First-principles data

P21/m HfTe3(001) on P4/nmm BiOCl(001); r2SCAN+rVV10 with HSE06 band edges (remark: this method failed a lab check: a barrier's change between two metals on one substrate); electron injection barrier 0.201 eV; hole injection barrier 3.16 eV
4H-SiC with an a-MgZrO3 overlayer; r2SCAN with hybrid band edges (remark: a learned potential made the glass; this method failed a lab check: barrier for electrons); conduction-band offset ΔEc (insulator relative to the semiconductor) 0.453 eV